First-principles data

Compound; Space group; Case; Theory; Remark; Result
Si-C cleavage by F⁻(aq) in Si(OH)F2-CH2SiH3 (cluster model for SiC or SiCO); -; 1 M etchant, 3 more waters treated explicitly, associative channel; r2SCAN-D4/SMD//B3LYP-D4; "this method missed its lab check; the change with temperature is unreliable"; log10 of the pseudo-first-order Eyring rate constant per bond in s⁻¹ at 80 °C and 1 mol/L etchant -6.9
reaction 5 Al(N(CH3)2)3(g) + TiCpCl3(g) → TiAl2(s) + 3 AlCl(g) + 15 CH3NCH2(g) + 5/2 C2H2(g) + 15/2 H2(g); -; -; CCSD(T) with measured sublimation enthalpies and rev-vdW-DF2's formation energy of the solid; -; ΔH_rxn(298 K) 29.60 eV
amorphous InGaZnO4 cooled from the melt at 3 K/ps; -; O atom (bonded to 2 In and 2 Zn at 1.97 to 2.16 Å), quenched sample no. 4, free of defects; r2SCAN with semicore states; "such values missed their lab check; a learned potential made the glass"; ¹⁷O quadrupolar coupling constant C_Q -1.46 MHz
one N2 molecule on free-standing monolayer h-BN with a triangular nine-atom hole (six B and three N) whose 9 rim atoms each carry one H; -; at the penetration transition state; r2SCAN+rVV10; "a lower path may be missing; within the noise"; "guest harmonic frequency ω (mode 3 in descending order, sheet held stationary) 85 cm⁻¹; guest harmonic frequency ω (4th highest mode, fixed sheet) 63 cm⁻¹; harmonic wavenumber of the guest with the sheet held still (5th highest mode, negative if imaginary) -15 cm-1; imaginary frequency along the reaction coordinate with the sheet fixed 37 cm⁻¹"
substitutional Ti at the Sc site 0.2 Å below the Al/Sc-terminated Al3Sc(111) surface; -; -; r2SCAN+rVV10 on rescaled rev-vdW-DF2 geometries; the same calculation in rev-vdW-DF2 missed its lab check on pure metals; "substitution energy of Ti for Sc relative to bulk Ti and bulk Sc 0.10 eV; E_segr from a like site at 4.9 Å depth to this site (negative if exothermic) -0.16 eV"
monoclinic hafnium oxide; -; In–C complex (In_Hf–C_O), charge +3, at a 3-fold site of O, C1 symmetry, local vibrational mode: the 2nd highest of 3; DFT-r2SCAN; the structure may be metastable in r2SCAN; "proportion of the vibrational mode's kinetic energy localised on the carbon of the defect 0.67; squared amplitude of the normalised mass-weighted eigenvector on one O atom at a distance of 1.42 Å from the defect C 0.11; squared amplitude of the normalised mass-weighted eigenvector on one O atom at a distance of 1.40 Å from the defect C 0.11; squared amplitude of the normalised mass-weighted eigenvector on one O atom at a distance of 1.45 Å from the defect C 0.02"
bare NiO(100); -; reaction Ni* + 2 Hacac(g) → Ni vacancy holding 2 H + Ni(acac)2(g) at a top Ni atom (originally bonded to 5 O), 1.38 nm² cell; ωB97M-V//r2SCAN+rVV10; "r2SCAN+rVV10 missed its lab check on which materials etch; another spin state is close in energy"; overall reaction energy per removed atom 0.33 eV
clean Ru(0001); -; "isopropoxodimethylaluminium adsorbed on a full inhibitor layer of acetylacetone (enol) (bound by Hacac → C5H7O2* + ½ H2; 2.5 per nm²), A = 1.57 nm², P = 10 Pa"; transition-state theory on r2SCAN+rVV10; "not checked against measurements; with estimated vibrations"; log10(equilibrium coverage) of the molecularly adsorbed species at 250 °C, as a fraction of sites and with reactions neglected -0.5
monoclinic P21/c Hf0.5Zr0.5O2 doped with 6.25% Ce on the cation sites; -; ε_xx = ε_yy = 0% referred to the polar phase's (111) plane, this phase's own lowest-energy orientation, one SQS realization, Hf15Zr15Ce2O64; DFT-PBEsol; "not checked against measurements; the monoclinic phase is strongly distorted"; energy relative to the polar orthorhombic Pca2_1 film 36.5 meV per formula unit
B19 WIr; -; -; DFT-r2SCAN; not checked against measurements; "ballistic conductance per unit area across the (001) plane 0.795 ×10¹⁵ S/m²; ballistic conductance per unit area across the (100) plane 1.01 ×10¹⁵ S/m²; ballistic conductance per unit area across the (010) plane 1.00 ×10¹⁵ S/m²; ballistic conductance per unit area across the (110) plane 1.06 ×10¹⁵ S/m²; ballistic conductance per unit area across the (101) plane 0.958 ×10¹⁵ S/m²; ballistic conductance per unit area across the (011) plane 0.992 ×10¹⁵ S/m²"
α-quartz germanium dioxide; -; Ge-site Si (Si_Ge), at the chemical-potential limit giving the lowest formation energy, Δμ(Si) = -3.78 eV, Δμ(Ge) = 0 eV (elemental references); r2SCAN with HSE06 band edges; not checked against measurements; "E_form at the VBM (q = 0) 0.09 eV; defect formation energy at mid-gap 0.09 eV"
gas-phase reaction AlEt3(NCMe) → AlEt3 + MeCN; -; NCMe: acetonitrile; a collision-limit estimate on CCSD(T)//PBE0-D3(BJ); not checked against measurements; "upper bound on log10(k∞/s⁻¹) at 200 °C 9.3; upper bound on log10(k∞/s⁻¹) at 300 °C 10.7; upper bound on log10(k∞/s⁻¹) at 400 °C 11.7"
gallium nitride; -; Ni at an interstitial site (Ni_i), charge +2, spin 1, about C3v symmetry, nucleus: Ga with 4 N at 1.91 to 2.01 Å and 1 Ni at 2.63 Å, 2.63 Å from the atom with the most spin, mean of 3 alike; DFT-HSE06; the isotropic part lacks core polarization; "Fermi contact term for ⁶⁹Ga -4.98 MHz; dipolar hyperfine coupling T(⁶⁹Ga) (A∥ = A_iso + 2T) 0.82 MHz"
the reaction WCp2* + O* → W(cyclo[CCHCHCHCH])(Cp)* + OH* on W(110); -; -; rev-vdW-DF2; -; "C-H bond length in the transition state (breaking bond) 1.58 Å; hydrogen-oxygen distance in the activated complex (bond being formed) 1.16 Å; magnitude of the imaginary vibrational wavenumber at the saddle point, slab kept rigid 1060 cm⁻¹; Q_ads^TS (Bader, net) -2.09 e; zero-point energy correction to the forward activation energy -0.10 eV"
CO2 adsorbate on the Ni/Si-terminated NiSi(111) facet; -; -; r2SCAN+rVV10//rev-vdW-DF2; the same calculation in rev-vdW-DF2 missed its lab check; "adsorption energy, with more negative values meaning stronger binding -1.07 eV; formation energy referenced to gas-phase H2O, CH4 and H2 1.26 eV"
tetragonal HfO2 (P42/nmc) with cation sites 6.25% occupied by Al and O sites 1.56% vacant for compensation and 3.12% vacant uncompensated; -; no applied stress, one SQS realization with cell contents Hf30Al2O61; DFT-r2SCAN; "not checked against measurements; the tetragonal cell is distorted, and is tetragonal only on average"; average high-frequency dielectric constant ε_∞ 4.90
subsurface interstitial F under the Rh(111) surface; -; the most weakly bound atom of an adsorbed layer of 10.6 F atoms/nm² (6 per cell), with the others left on the surface, most stable site 2.15 to 4.3 Å deep; rev-vdW-DF2; metastable, as a structure with a displaced host atom lies lower; "height of F relative to the top atomic plane of the clean surface -2.77 Å; minimum F–Rh interatomic distance 1.94 Å; nearest-neighbor F–F distance between this atom and the rest of the layer 5.07 Å; atoms-in-molecules (AIM) charge of fluorine -0.63 e"
O-O dimer formed by self-trapped holes (peroxide, defect charge +2) in an amorphous oxide with cation ratio In:Ga:Zn = 4:2:3; -; charge +2, as a peroxide ion, with O bonded to Zn at 2.14 Å, In at 2.23 Å, and O bonded to Zn at 2.05 Å, Zn at 2.09 Å, In at 2.36 Å; DFT-r2SCAN; "a learned potential made the glass; the holes would rather be in the valence band"; "O–O bond distance 1.511 Å; highest local vibrational mode frequency of the defect (harmonic, frozen host) 802 cm⁻¹; ⟨q_Bader⟩ of those O atoms -0.71 e"
the gas-phase dissociative ionization e⁻ + SnH3 → SnH2⁺ (as loosely held pieces) + H + 2 e⁻; -; -; B2GP-PLYP-D3(BJ)//ωB97X-D3(BJ); not checked against measurements; thermochemical threshold E_th(0 K) 9.56 eV
the gas-phase dissociative ionization e⁻ + Ru(allyl)Br(CO)2 → RuBr(CO)2⁺ + allyl + 2 e⁻; -; -; B2GP-PLYP-D3(BJ)//ωB97X-D3(BJ); not checked against measurements; thermochemical threshold E_th(0 K) 11.26 eV
a-Si3N4 with 4.3 NH2/nm² and 4.3 NH/nm²; -; reaction NH2* + FC6H4NH2 → C6H5FN* + NH3, A = 1.16 nm², P = 10 Pa; transition-state theory on ωB97M-V//r2SCAN+rVV10; "r2SCAN+rVV10 missed its lab check on sticking probabilities; its edge-sharing tetrahedra may be unusually reactive; one patch of a glass that a learned potential made; the slab has a lower form; with estimated vibrations"; "log10 of the backward rate constant (s⁻¹) at 250 °C -5.1; log10 of the reactive sticking coefficient at 250 °C -15.9"
copper dialuminide; I4/mcm; unsupported (110) film with a thickness of 0.57 nm, made, ordered fluorine adsorption at 4.9 atoms/nm² on the upper face of a slab of 5 atomic planes, each side ending in Al initially 1.35 Å from the Al plane beneath, conduction along [001] at 300 K; RPBE on rescaled r2SCAN geometries; not checked against measurements; "conductance per unit width in the ballistic limit (Fermi energy shifted by -0.2 eV) 3.48 G₀/nm; conductance per unit width in the ballistic limit (Fermi energy shifted by -0.1 eV) 4.25 G₀/nm; conductance per unit width in the ballistic limit (Fermi energy shifted by +0.1 eV) 4.71 G₀/nm; conductance per unit width in the ballistic limit (Fermi energy shifted by +0.2 eV) 3.89 G₀/nm"
oxygen vacancy in a stack of (010)-oriented monoclinic HfO2 between two TiN(001) electrodes; -; interface 1, m-HfO2 side, 4.3 Å from the electrode's surface plane, site bonded to 3 Hf, 9.4×10¹³ /cm²; LAK; one site in one model; number of electrons transferred from the defect to the electrode (Bader) -0.04
the gas-phase dissociative electron attachment e⁻ + SiH3Me → SiH2Me + H⁻; -; -; PBE0-D3(BJ)//ωB97X-D3(BJ); not checked against measurements; thermochemical threshold E_th(0 K) 3.15 eV
rutile TiO2 with 1 Si for Ti in 8 formula units; -; (101) film clamped to the lattice of MoO2, space group P1, the ideal rutile cell's axes, single domain at 0 K and fixed strain; DFT-PBEsol; "the same calculation in r2SCAN+rVV10 missed its lab check; the cell is polar, so this may be a frozen ferroelectric's response; undoped rutile TiO2 comes out much too soft"; "smallest principal component of the static permittivity tensor 54.7; second-largest eigenvalue of the total (electronic + ionic) dielectric tensor 81.8; highest principal value of the static permittivity tensor 110"
reaction CH3CF3(g) + e⁻ → CF3⁻(g) + CH3(g); -; parent molecule: 1,1,1-trifluoroethane; ωB97M-V//ωB97X-D3(BJ); not checked against measurements; thermochemical threshold E_th(0 K) 2.59 eV
Ca2InN; Cmcm; crystal structure from r2SCAN, cell edges a, c, b in order of increasing length; DFT-r2SCAN; -; Fermi velocity averaged over the Fermi surface 5.33 ×10⁵ m/s
copper in place of indium plus added hydrogen close to where amorphous Al2O3 meets the (001) surface of bixbyite-phase In2O3; -; in bixbyite In2O3, 3.7 Å from interface 1; HISS; "one site in one model; not checked against measurements"; "energy gain on capture of a free H atom (positive if bound) without change of the charge state 0 5.19 eV; energy gain on capture of a free H atom (positive if bound) without change of the charge state -1 2.72 eV; energy released on capturing an isolated hydrogen atom from vacuum (E_F − E_V = 0 in bixbyite In2O3) 6.37 eV; H binding energy relative to the gas-phase atom (positive when bound, E_F midway between the VBM and CBM of bixbyite In2O3) 4.90 eV; E_bind(H) (isolated-atom reference, exothermic positive, E_F = E_CBM of bixbyite In2O3) 3.12 eV"
charge-compensated wurtzite Al0.67Sc0.33N with 2.08% of the cation sites and 2.08% of the N sites vacant; -; unstressed, one Al31Sc16N47 SQS, uniform polarity inversion across the flat-layer hexagonal state; r2SCAN+rVV10; -; "average volume per cation in the transition-state structure 22.08 Å3; ratio of lattice constants c/a at the transition state 1.289; calculated band-gap energy (at the transition state) 1.4 eV"
aqueous cleavage of the Si-Si bond of SiH(OSiH3)(SiH3)-SiH3 (a cluster model of silicon's native oxide) by F⁻; -; 1 M etchant, 3 more waters treated explicitly, associative channel; ωB97M-V/SMD//B3LYP-D4; "this method missed its lab check; the change with temperature is unreliable; B3LYP-D4 and ωB97M-V disagree, so the saddle may be misplaced"; "Gibbs free energy of activation ΔG‡ at 80 °C for the greatest climb from the reactants or any previously reached minimum 75.0 kJ/mol; log10 of the pseudo-first-order Eyring rate constant per bond in s⁻¹ at 80 °C and 1 mol/L etchant 1.8"
free-standing TiS3 monolayer with an O adatom; -; -; rev-vdW-DF2; a further charge may be stable; ground-state charge for electron chemical potential at midgap 0.00 e
Ag⁻ formation from gaseous Ag(NH3) by electron attachment with loss of neutral NH3; -; -; ωB97M-V//ωB97X-D3(BJ); not checked against measurements; thermochemical threshold E_th(0 K) -0.85 eV